Simulation summary

- Zn3In2Te6 (P3m1), Cd substituting for In (4-fold site), 1 in 6: PET-OMat-S (machine-learned potential) (remark: doubtful: it includes the strain energy of another functional's geometry) energy of substitution -0.20 eV
- monoclinic Ag$_{3}$Zn$_{3}$Sn$_{2}$ (Pm), Zn-site Al (site 1 of 3), (010) biaxial strain ε$_{∥}$ = -0.5% (ordered-cell indexing), 16.7% Al: DFT (PBEsol) electronic density of states near the Fermi level (within about 0.4 eV) 0.302 states/eV per atom
- (11$\bar{2}$0)-oriented rhombohedral NaMoSO surface (R3m), 4.6 Å slab: AM05 (remark: doubtful: the cells may differ in a second way, such as a distortion that only some of them made, so their differences needn't come from the stated change) calculated band-gap energy 0.00 eV
- SbP, neutral vacant Sb site in a sheet, with +4.5% equibiaxial in-plane strain applied to a 32-atom cell: DFT (PBE) (remark: doubtful) work function φ 4.23 eV
- orthorhombic LaPd$_{2}$Ge$_{2}$ (Fmmm), Ge-site Al, (110) biaxial strain ε$_{∥}$ = +1.6% (ordered-cell indexing), 10% Al: SCAN electronic density of states near the Fermi level (within about 0.4 eV) 0.595 states/eV per atom
- monoclinic Mg$_{3}$CdZn$_{2}$O$_{6}$ (Cm), neutral antisite Cd on the Zn sublattice (site 1 of 2), supercell size: 36 atoms: DFT (PBE) calculated max. energy gap near E$_{F}$ 1.305 eV, calculated E$_{LUMO}$ − E$_{HOMO}$ 1.305 eV
- tetragonal YLuB$_{4}$C$_{4}$ (P4/m), neutral antisite Y on the Lu sublattice, 40-atom cell, μ$_{i}$ = μ$_{i}$(pure element): DFT (PBEsol) ΔE$_{f}$ -0.31 eV
- triclinic YLuSiGeO$_{7}$ (P1): SevenNet-l3i5 (machine-learned potential) formation energy from the elements -2.93 eV/atom
- (11$\bar{2}$0)-oriented hexagonal MnCo surface (P$\bar{6}$m2), 4.9 Å slab: DFT (PBEsol) (remark: doubtful) average nearest-neighbor distance ⟨d$_{NN}$⟩ 2.294 Å, separation of the film's two opposite outermost atomic planes 3.440 Å, minimum nearest-neighbour distance 2.278 Å
- hexagonal MoCoB (P$\bar{6}$2m): DFT (PBE) magnetization M 0.07 μB/atom
- (11$\bar{2}$0)-oriented AlB2-type MoB$_{2}$ surface, 7.5 Å slab: r2SCAN+SOC calculated band-gap energy 0.00 eV [experiment: bulk MoB2 (hexagonal, P6/mmm): band gap 0 eV (metallic, no gap)]
- monoclinic Ga$_{2}$AlAsSb$_{2}$ (C2), Sb-site Te (next to 4 Ga), 1 out of 10: LAK calculated max. energy gap near E$_{F}$ 0.757 eV, calculated E$_{LUMO}$ − E$_{HOMO}$ 0.000 eV
- rhombohedral Ta$_{3}$CN$_{2}$ (R32), N-site B, 1 out of 8: DFT (PBE) electronic density of states near the Fermi level (within about 0.4 eV) 0.535 states/eV per atom
- B2 HfRu (Pm-3m), (110) surface, 9.1 Å film: vdW-DF-cx surface formation energy 2.80 J m-2
- Fe2PBr (P4mm): PBE+rVV10L (remark: doubtful: it includes the strain energy of another functional's geometry) formation energy from the elements -0.07 eV/atom
- tetragonal HfZrTi$_{2}$N$_{4}$ (I$\bar{4}$m2), Ti-site vanadium (site 1 of 2), 1 out of 8: HSE06 hybrid DFT total spin moment per cell 0.438 μ_B, maximum spin magnetic moment on a single atom 1.813 μ_B